Calculated properties

Formula  Symmetry  Case  Theory  Remark  Result
La6Al2NO  Fm-3m  -  DFT-LDA  -  D(E) averaged from about 0.4 eV below to about 0.4 eV above E_F 0.530 states/eV per atom
trigonal Rb2Sb2Al2O7  P-3m1, no. 164  substitutional Cl impurity at the O site (5-fold site), 1/14 substitution  GGA-PBEsol  doubtful: differences from other cells or methods may come from unequal k-meshes, smearings or other settings  maximum site-projected spin moment 0.074 μ_B
orthorhombic Sc5Si2Bi  Fmmm, no. 69  substitutional Sb impurity at the Si site, 1/8 substitution  HSE  -  substitutional energy -0.07 eV
Rb2PtH6  Fm-3m  (110) surface, 8.9 Å film  TPSS  doubtful: it includes the strain energy of another functional's geometry  surface energy 0.17 J m⁻²